Calculated properties

When ordered Bi₂Te₀.₅Se₂.₅ in Cm is calculated with optB86b-vdW (remark: doubtful: the gap is so narrow that the bands may be inverted), the directional harmonic mean hole mass ⟨1/mh*⟩⁻¹ is 0.225 m₀.

We ran HSE06 hybrid DFT on the (11-20) surface plane of ordered YCuGe₀.₅Sn₀.₅ in P3m1 (film 4.4 angstroms in thickness) and found that its EA is 3.21 eV.

We ran DFT (PBEsol) on a (100) film of Sc4GeS3 (about 8 Å thick, with Ce for the outermost Sc) (remark: doubtful) and found that its maximum spin magnetic moment on a single atom is 0.281 μB.

When NiCoLa₂N in P4/mmm is calculated with r²SCAN+rVV10, the D(E) averaged from about 0.4 eV below to about 0.4 eV above EF is 0.608 states/eV per atom.